DFT results

r2SCAN+D3(BJ) gives C$_2$Br$_3$N (Cmc2$_1$) (at 3 GPa) an orientationally averaged effective hole mass (harmonic average) of 1.161 m0.

DFT-PBEsol gives Li$_4$LuSc$_3$Te$_8$ (C2/m) a lowest zone-centre optic mode frequency (negative when imaginary) of 46.64 cm⁻¹.

PET-OMat-S (machine-learned potential) gives CsPrCdSe$_3$ (Cmcm) a formation enthalpy of -1.37 eV/atom.

PBE0-1/3 predicts that Li$_{12}$As$_2$BiP (Imm2) (-2.4% uniaxial strain along [010]) has a calculated E$_g$ (direct) of 3.025 eV.

r2SCAN+SOC predicts that TiNb2AlC2 (P63/mmc) has a formation enthalpy of -0.80 eV/atom.

DFT (LDA) gives V2Ir3Zn (P4/mmm) (remark: doubtful: it includes the strain energy of another functional's geometry) a formation enthalpy of -0.46 eV/atom.

DFT-HSE06 gives Al$_4$NAsSb$_2$ (P3m1) (remark: doubtful: it includes the strain energy of another functional's geometry) a formation enthalpy of -0.20 eV/atom.

DFT-PBEsol predicts that CaAu2GeS2Se2 (P21212) has an effective mass of electrons of 0.64 m0.